First-principles data

MgCdSeS [Pmn2_1, #31] by py-sc-fermi, on r2SCAN's energies with HSE06's band edges => common logarithm of the number of mobile holes per cubic centimetre at room temperature 12.7
TiGe4O10 [P-1], put: Al, on: Ge, density: saturated, kelvin: 300, level: hse06-edges by py-sc-fermi, on r2SCAN's energies with HSE06's band edges => common logarithm of the number of mobile holes per cubic centimetre at room temperature 7.2, log10 of the dissolved acceptor concentration in cm⁻³ 18.8, Fermi level relative to the VBM at room temperature 0.74 eV